Simulation summary

Q: What does r2SCAN meta-GGA give for Al3CoNi (P3m1)?
A: The bulk modulus is 149 GPa.

Q: What does SevenNet-0 (machine-learned potential) give for Zn5In2Se8 (I-4m2)?
A: The bulk modulus is 40 GPa.

Q: What does MACE-MPA-0 (machine-learned potential) give for monoclinic Ir5NiSi6 (C2/m)?
A: The bulk modulus is 208 GPa.

Q: What does MACE-MPA-0 (machine-learned potential) give for tetragonal Mg2CuScS4 (I-42m)?
A: The bulk modulus is 59 GPa.

Task: estimate the PET-OMat-S (machine-learned potential) result for orthorhombic La2PtAu (Pmc21).
Answer: bulk modulus 75 GPa

Task: estimate the r2SCAN meta-GGA result for trigonal RbTlZn2Sb2 (P-3m1).
Answer: bulk modulus 31 GPa

Q: What does MACE-MPA-0+D3(BJ) (machine-learned potential) give for monoclinic InGaAl4Bi4P2 (Cm)?
A: The bulk modulus is 58 GPa.

Task: estimate the WC result for tetragonal Li2MgGeTe4 (I-4).
Answer: bulk modulus 27 GPa

Q: What does r²SCAN+rVV10 give for HfZrPtSe6 (Cm)?
A: The bulk modulus is 34 GPa.

Task: estimate the PET-OMat-S (machine-learned potential) result for tetragonal Pt5CdSi (P4/mmm).
Answer: bulk modulus 186 GPa

Task: estimate the GGA-PBEsol result for tetragonal TaTi5Pt2 (P-4m2).
Answer: bulk modulus 185 GPa

Task: estimate the r2SCAN meta-GGA result for cubic LaPt4Ag (F-43m).
Answer: bulk modulus 170 GPa

Q: What does GGA-PBEsol give for TlNiGaF6 (P312)?
A: The bulk modulus is 45 GPa.

Q: What does GGA-PBEsol give for orthorhombic Ga4PAs3 (Amm2)?
A: The bulk modulus is 73 GPa.

Q: What does GGA-PBEsol give for cubic CoRuAs (F-43m)?
A: The bulk modulus is 215 GPa.

Task: estimate the MACE-MPA-0 (machine-learned potential) result for Ca2ScAgS4 (P2/m).
Answer: bulk modulus 61 GPa

Task: estimate the MACE-MPA-0 (machine-learned potential) result for Ca3Al3Sn2NbO14 (P321) (remark: doubtful: the cell is unstable against strain in DFT).
Answer: bulk modulus 93 GPa

Q: What does MACE-MPA-0 (machine-learned potential) give for tetragonal Ti5MoCu2 (I4/mmm)?
A: The bulk modulus is 109 GPa.

Q: What does MACE-MPA-0 (machine-learned potential) give for CuTlTe2 (P-4m2)?
A: The bulk modulus is 37 GPa.

Q: What does MACE-MPA-0 (machine-learned potential) give for trigonal TaTi2O6 (P-31m) (P-31m site ordering, fraction of unlike pairs = 33%)?
A: The bulk modulus is 128 GPa.

Q: What does PET-MAD-S 1.6 (machine-learned potential) give for CuAlBr4 (I-4) (on the lattice of CuGaBr4)?
A: The bulk modulus is 11 GPa.

Task: estimate the GGA-PBEsol result for trigonal Zr2O (P-3m1).
Answer: bulk modulus 174 GPa

Q: What does PET-OMat-S (machine-learned potential) give for tetragonal Mn4Al3 (I4/mmm)?
A: The bulk modulus is 157 GPa.

Q: What does MACE-MPA-0 (machine-learned potential) give for orthorhombic Al2TiN3 (Cmmm)?
A: The bulk modulus is 238 GPa.